compound & space group & system & theory & remark & result \\
\hline
Ba3Fe2O6 & I4/mmm & - & r²SCAN+U and HSE06 & - & centre of the most intense infrared absorption band 255 cm-1; I$_{IR}$ of the strongest band 3766 km/mol; sum of infrared (IR) band intensities 9035 km/mol; ω$_{LO}$,max 638 cm-1 \\
GdAlO3 perovskite & Pnma & at 600 K & r²SCAN & - & median heat-carrier MFP 27 nm; median velocity of the phonons responsible for heat conduction 3.2 km/s; median lifetime of heat-carrying phonons 8.0 ps \\
La$_{2}$NCl$_{3}$ & Ibam, no. 72 & - & r²SCAN & has imaginary modes & maximum imaginary frequency in the phonon spectrum (given as negative) -13 cm-1; phonon cut-off frequency ν$_{max}$ 565 cm-1 \\
LaIr2Ge2 & P4/nmm & - & r²SCAN & - & Δa/a$_{0}$ in percent at a ΔV/V$_{0}$ of 1% 0.34; percentage lattice strain Δc/c at 1% volume dilatation 0.31 \\
beta-NaFeO2-type zinc germanium nitride & - & - & r²SCAN & - & centre of the most intense infrared absorption band 606 cm-1; I$_{IR}$ of the strongest band 579 km/mol; sum of infrared (IR) band intensities 3468 km/mol; ω$_{LO}$,max 822 cm-1 \\
CuGeF$_{6}$ & P$\bar{1}$, no. 2 & at 300 K & r²SCAN & - & phonon thermal conductivity along the a axis 5.4 W/(m·K); b-axis lattice thermal conductivity 4.0 W/(m·K); c-axis lattice thermal conductivity 6.7 W/(m·K) \\
Cu3MoS4 & P-43m & - & r²SCAN & without LO-TO splitting & top zone-centre optical mode 408 cm-1 \\
Ca2Mg2GeSi & P4mm & electrons & r²SCAN with spin–orbit coupling & The undoped crystal's own electrons and holes change the coefficient by 10 μV/K or more up to 10¹⁸ per cm³ at 300 K, up to 10¹⁹ at 600 K and up to 10²⁰ at 900 K, and the second set's often at heavier doping and lower temperature too. Those values, of which some even have their sign reversed, hang on the gap, and on giving electrons and holes the same relaxation time. r2SCAN usually makes a gap too narrow. HSE06 gives these bands a gap of 0.45 eV & Seebeck coefficient at 900 K and a carrier concentration of 1e+18 cm⁻³ 43 uV/K; Seebeck coefficient at 900 K and a carrier concentration of 1e+19 cm⁻³ 8 uV/K; Seebeck coefficient at 900 K and a carrier concentration of 1e+20 cm⁻³ -197 uV/K; Seebeck coefficient at 900 K and a carrier concentration of 1e+21 cm⁻³ -135 uV/K \\
Zr$_{3}$SnO$_{8}$ & P$\bar{4}$3m, no. 215 & negative charge carriers (e⁻) & r²SCAN with spin–orbit coupling & - & Seebeck coefficient at 300 K and a carrier concentration of 1e+18 cm⁻³ -637 uV/K; Seebeck coefficient at 300 K and a carrier concentration of 1e+19 cm⁻³ -439 uV/K; Seebeck coefficient at 300 K and a carrier concentration of 1e+20 cm⁻³ -250 uV/K; Seebeck coefficient at 300 K and a carrier concentration of 1e+21 cm⁻³ -122 uV/K \\
YRh2Ge2 & I4/mmm & - & r²SCAN & - & Y-projected mean phonon frequency 118 cm-1; Rh-projected mean phonon frequency 169 cm-1; Ge-projected mean phonon frequency 197 cm-1 \\
Sn$_{6}$SiO$_{8}$ & F$\bar{4}$3m, no. 216 & - & r²SCAN with spin–orbit coupling & - & n$_{i}$ at 900 K 7.2e+15 cm^-3 \\
PdGeO$_{4}$ & C2/m, no. 12 & at 300 K & r²SCAN+rVV10 & - & 3rd-order/2nd-order force ratio in percent for thermal displacements with classical statistics 12; percent of heat-carrying phonon scattering due to four-phonon processes 3; 100 × κ$_{C}$/(κ$_{P}$ + κ$_{C}$) 0.00 \\
Bi$_{2}$OS$_{2}$ & C2/m, no. 12 & at 300 K & r²SCAN+rVV10 & - & cutoff frequency for 50% of the phonon heat transport 39 cm-1; cutoff frequency for 90% of the phonon heat transport 266 cm-1 \\
SrBiO$_{3}$ & R3, no. 146 & - & r²SCAN & - & centre of the most intense infrared absorption band 248 cm-1; I$_{IR}$ of the strongest band 809 km/mol; sum of infrared (IR) band intensities 3814 km/mol; ω$_{LO}$,max 578 cm-1 \\
CsHoZnTe3 & Cmcm & at 300 K & r²SCAN+rVV10 & - & phonon thermal conductivity along the a axis 1.9 W/(m·K); b-axis lattice thermal conductivity 0.47 W/(m·K); c-axis lattice thermal conductivity 1.1 W/(m·K) \\
Hf$_{3}$Rh$_{2}$In$_{3}$ & P$\bar{6}$2m, no. 189 & - & r²SCAN & - & phonon energy at 50% accumulation of the 77 K electrical resistivity 12 meV \\